Calculated properties

Compound, System, Method, Remark, Result
reaction Al(CH3CH(CH2)CH3)(iPr-amd)* → Al(iPr-amd)* + CH3CH(CH2)CH3* on Al/Co-terminated CoAl(110), "iPr-amd: N,N'-diisopropylacetamidinate", rev-vdW-DF2, this method missed its lab check, barrier height from the adsorbed reactant to the transition state 0.10 eV
NH₂N* → NH₂* + N* on Mo(111), -, RPBE//rev-vdW-DF2, -, barrier height from the adsorbed reactant to the transition state 0.24 eV
the reaction SiHOC(CH3)(CHC(CH3)(O))* → acac* + SiH* on Si-terminated CoSi2(111), acac: acetylacetonate, rev-vdW-DF2, "this method missed its lab check; the barrier may be too low, as DFT didn't follow the whole path", barrier height from the adsorbed reactant to the transition state 1.16 eV
RhF* → Rh* + F* on I-precovered Rh(111) (4.0 I/nm²), simulation cell of 1.01 nm² in the surface plane, RPBE//rev-vdW-DF2, the saddle has no imaginary mode on a rigid slab, "barrier height from the adsorbed reactant to the transition state 0.54 eV; reverse activation energy relative to the separately adsorbed products 0.25 eV; TS energy shift, covered minus clean surface, gas-referenced -0.10 eV"
dissociation of adsorbed SiBr₂I into SiBrI* and Br* on Si-terminated t-MoSi₂(112) (tetragonal), -, rev-vdW-DF2, this method missed its lab check; the saddle has no imaginary mode on a rigid slab, barrier height from the adsorbed reactant to the transition state 0.04 eV
CH₃CHCHC(CH₃)O(ads) → CH₃CCHC(CH₃)O(ads) + H(ads) on CoSi(100) with mixed Co/Si termination, -, optB88-vdW//rev-vdW-DF2, the same calculation in rev-vdW-DF2 missed its lab check, barrier height from the adsorbed reactant to the transition state 1.01 eV; transition-state energy referenced to the vapour-phase reactant -1.18 eV
reaction Ru(CH3C(CH2)CC(CH2)CH3)(EtCp)* → Ru(EtCp)* + CH3C(CH2)CC(CH2)CH3* on Ru(10-11), -, RPBE//rev-vdW-DF2, -, barrier height from the adsorbed reactant to the transition state 0.28 eV
dissociation of adsorbed CH₂CHCH into adsorbed CHCHCH and an adsorbed H atom on Si-terminated PtSi(011) (axes b < a < c), -, r2SCAN+rVV10//rev-vdW-DF2, "the same calculation in rev-vdW-DF2 missed its lab check; the barrier may be too low, as DFT didn't follow the whole path", barrier height from the adsorbed reactant to the transition state 1.66 eV
dissociation of an adsorbed C6 chain into 2 adsorbed CCC fragments on the Ir(211) surface, chain-C6: a chain of bare carbon atoms, r2SCAN+rVV10//rev-vdW-DF2, the same calculation in rev-vdW-DF2 missed its lab check; a much lower path may exist, barrier height from the adsorbed reactant to the transition state 2.13 eV
the reaction CH3NC* → CH2NC* + H* on Al/Rh-terminated RhAl(110), -, optB88-vdW//rev-vdW-DF2, "the same calculation in rev-vdW-DF2 missed its lab check; the barrier may be too low, as DFT didn't follow the whole path", barrier height from the adsorbed reactant to the transition state 1.44 eV
the reaction CH3C(N)NC(CH2)CH2O* → CH3C(N)NC(CH2)CH2* + O* on Cu(111), -, r2SCAN+rVV10//rev-vdW-DF2, the same calculation in rev-vdW-DF2 missed its lab check, barrier height from the adsorbed reactant to the transition state 0.99 eV
reaction CH4* → CH3* + H* on Al-terminated RuAl(100) precovered with 5.6 CH3 per nm², simulation cell of 1.07 nm² in the surface plane, r2SCAN+rVV10//rev-vdW-DF2, the same calculation in rev-vdW-DF2 missed its lab check on clean surfaces' barriers, "barrier height from the adsorbed reactant to the transition state 1.48 eV; transition-state energy referenced to the vapour-phase reactant 1.31 eV; TS energy shift, covered minus clean surface, gas-referenced -0.10 eV"
the reaction CHNH2* → NH2* + CH* on Mo/N-terminated β-Mo2N(001), -, optB88-vdW//rev-vdW-DF2, the same calculation in rev-vdW-DF2 missed its lab check, barrier height from the adsorbed reactant to the transition state 0.53 eV
the reaction Al(Me-amd)I2* → AlI2* + Me-amd* on Al/Sc-terminated Al3Sc(111), "Me-amd: N,N'-dimethylacetamidinate", r2SCAN+rVV10//rev-vdW-DF2, the same calculation in rev-vdW-DF2 missed its lab check; an adsorbate has partly split; DFT didn't follow the whole path, barrier height from the adsorbed reactant to the transition state 0.90 eV
SiF₃N(CH₃)₂* → N(CH₃)₂* + SiF₃* on Si-terminated NiSi₂(111), -, rev-vdW-DF2, this method missed its lab check, barrier height from the adsorbed reactant to the transition state 0.67 eV; transition-state energy referenced to the vapour-phase reactant 0.18 eV
the reaction cyclo[CCH2CHCHCHCHCHCH]* → cyclo[CCHCHCHCHCHCHCH]* + H* on Al-terminated θ-CuAl2(001), -, optB88-vdW//rev-vdW-DF2, the same calculation in rev-vdW-DF2 missed its lab check, barrier height from the adsorbed reactant to the transition state 1.14 eV
the reaction CH2C* → CH2* + C* on Si-terminated IrSi(011) (axes b < a < c), -, rev-vdW-DF2, "this method missed its lab check; the barrier may be too low, as DFT didn't follow the whole path", barrier height from the adsorbed reactant to the transition state 1.99 eV
the reaction B2* → 2 B* on Ru/Si-terminated CsCl-type RuSi(110), -, RPBE//rev-vdW-DF2, -, barrier height from the adsorbed reactant to the transition state 0.73 eV
the reaction C2H5* → CH3* + CH2* on Si-terminated NbSi2(10-12), -, rev-vdW-DF2, this method missed its lab check; the surface itself rearranges, barrier height from the adsorbed reactant to the transition state 1.89 eV
"SiCl₃F* → SiCl₃* + F* on C49 TiSi₂(021) (Si-terminated, a < c < b setting)", -, RPBE//rev-vdW-DF2, "DFT didn't follow the whole path; the reactant is unbound in this method, so this means little", barrier height from the adsorbed reactant to the transition state 0.87 eV
AlH₂(CH₃)* → AlH₂* + CH₃* on Al-terminated Al₃Ta(110), -, rev-vdW-DF2, this method missed its lab check, barrier height from the adsorbed reactant to the transition state 0.91 eV; transition-state energy referenced to the vapour-phase reactant -1.27 eV
the reaction CH2NH2* → CH2NH* + H* on Ni(111), -, rev-vdW-DF2, this method missed its lab check, barrier height from the adsorbed reactant to the transition state 1.14 eV